{"compound": "Ca2IrO4", "space_group": "I4/mmm, no. 139", "method": "LDA", "stiffness matrix element C33 [GPa]": 346.7, "stiffness matrix element C44 [GPa]": 61.23, "Poisson's ratio (Voigt–Reuss–Hill average)": 0.342, "longitudinal wave velocity of the polycrystalline aggregate [km/s]": 6.420, "transverse elastic wave velocity in the polycrystal [km/s]": 3.148, "Debye characteristic temperature from elastic data [K]": 456.7}
{"compound": "NaAg2InCl6", "space_group": "R3", "method": "r²SCAN", "stiffness matrix element C33 [GPa]": 39.08, "stiffness matrix element C44 [GPa]": 10.28, "Poisson's ratio (Voigt–Reuss–Hill average)": 0.374, "longitudinal wave velocity of the polycrystalline aggregate [km/s]": 3.471, "transverse elastic wave velocity in the polycrystal [km/s]": 1.556, "Debye characteristic temperature from elastic data [K]": 180.6}
{"compound": "TaNbCo2Al4", "space_group": "P-4m2, no. 115", "method": "GGA-PBEsol", "stiffness matrix element C33 [GPa]": 183.4, "stiffness matrix element C44 [GPa]": 65.53, "Poisson's ratio (Voigt–Reuss–Hill average)": 0.311, "longitudinal wave velocity of the polycrystalline aggregate [km/s]": 5.448, "transverse elastic wave velocity in the polycrystal [km/s]": 2.852, "Debye characteristic temperature from elastic data [K]": 390.7}
{"compound": "BaMgPF", "space_group": "P4/nmm", "method": "r²SCAN+rVV10", "stiffness matrix element C33 [GPa]": 72.08, "stiffness matrix element C44 [GPa]": 33.47, "Poisson's ratio (Voigt–Reuss–Hill average)": 0.247, "longitudinal wave velocity of the polycrystalline aggregate [km/s]": 4.944, "transverse elastic wave velocity in the polycrystal [km/s]": 2.864, "Debye characteristic temperature from elastic data [K]": 338.7}
{"compound": "CaIn2SnO6", "space_group": "R-3, no. 148", "method": "GGA-PBEsol", "stiffness matrix element C33 [GPa]": 110.3, "stiffness matrix element C44 [GPa]": 36.66, "Poisson's ratio (Voigt–Reuss–Hill average)": 0.266, "longitudinal wave velocity of the polycrystalline aggregate [km/s]": 5.504, "transverse elastic wave velocity in the polycrystal [km/s]": 3.107, "Debye characteristic temperature from elastic data [K]": 423.3}
{"compound": "Hg2RhAl3", "space_group": "R-3m", "system": "at 10 GPa", "method": "r²SCAN", "stiffness matrix element C33 [GPa]": 329.9, "stiffness matrix element C44 [GPa]": 54.20, "Poisson's ratio (Voigt–Reuss–Hill average)": 0.351, "longitudinal wave velocity of the polycrystalline aggregate [km/s]": 4.607, "transverse elastic wave velocity in the polycrystal [km/s]": 2.210, "Debye characteristic temperature from elastic data [K]": 293.0}
{"compound": "Na2PdBr6", "space_group": "R-3", "method": "LDA", "stiffness matrix element C33 [GPa]": 36.34, "stiffness matrix element C44 [GPa]": 15.28, "Poisson's ratio (Voigt–Reuss–Hill average)": 0.345}
{"compound": "Fr2TiH6", "space_group": "P-3m1, no. 164", "system": "in the unit cell of Fr2HfH6", "method": "r²SCAN", "stiffness matrix element C33 [GPa]": 12.63, "stiffness matrix element C44 [GPa]": 6.25, "Poisson's ratio (Voigt–Reuss–Hill average)": 0.235, "longitudinal wave velocity of the polycrystalline aggregate [km/s]": 2.050, "transverse elastic wave velocity in the polycrystal [km/s]": 1.207, "Debye characteristic temperature from elastic data [K]": 144.7}